DFT-r2SCAN predicts that hexagonal BiPtEu [P-6m2, #187] (at a pressure of 2 GPa) (remark: doubtful: the cell isn't fully relaxed) has a magnetic moment per atom of 2.3 μB per atom.
PET-OMat-S+D3(BJ) (machine-learned potential) gives monoclinic ordered AlSe0.625S0.375 [Cm, #8] a G_Hill of 17.65 GPa, an isotropic Young's modulus in the Voigt–Reuss–Hill (VRH) scheme of 44.05 GPa and an isotropic Poisson ratio (VRH) of 0.247.
DFT-r2SCAN predicts that LuPb2AsO6 [P4/mmm] (at 10 GPa) has a relative volume variation of -5.742 %.
DFT-PBE predicts that In2SbAs [P-4m2] (+2% biaxial strain in the (001) plane) has a mean atomic volume of 34 Å3/atom.
PBE0@PBE predicts that a free-standing 2D crystal of CdTeMoO6 has a computed lowest direct bandgap of 5.546 eV.
CHGNet 0.3.0 (machine-learned potential) gives orthorhombic AlY2N3 [Immm, #71] a mean atomic volume of 13 Å3/atom.
DFT-PBEsol predicts that tetragonal VSr2GaO6 [P4/mmm, #123] has a computed band-gap energy of 0.0 eV.
DFT-PBEsol gives cubic NiRuMnGe [F-43m, #216] (remark: without LO-TO splitting) an ω_max(Γ) of 245 cm⁻¹.